ferroelectric orthorhombic HfO₂, defect pair of Hf-site Sr and Hf-site Sr, charge 0, spin 1, about C1 symmetry, nucleus: O with 1 O at 1.46 Å, 2 Hf at 2.09 to 2.56 Å and 2 Sr at 2.39 to 2.48 Å, part of the defect, 3.35 Å from the atom with the most spin | HSE (remark: the electron may be partly the host's own) | isotropic hyperfine parameter a for ¹⁷O 0.27 MHz | anisotropic part b of the ¹⁷O hyperfine interaction (A∥ = a_iso + 2b) -0.33 MHz | ¹⁷O quadrupole coupling constant -19.1 MHz | η_Q 0.27 | atomic spin population (Voronoi partitioning) 0.001 electrons | spin-up minus spin-down p occupation in the atom's PAW sphere 0.002 electrons
alpha-Al₂O₃, Al-site Cr, charge -2, spin 5/2, about C3 symmetry, nucleus: O with 4 Al at 1.84 to 1.99 Å, 3.14 Å from the atom with the most spin, mean of 3 alike | DD-PBE0 on HSE06 geometries | isotropic hyperfine parameter a for ¹⁷O -1.12 MHz | anisotropic part b of the ¹⁷O hyperfine interaction (A∥ = a_iso + 2b) -0.44 MHz | ¹⁷O quadrupole coupling constant 2.22 MHz | atomic spin population (Voronoi partitioning) 0.012 electrons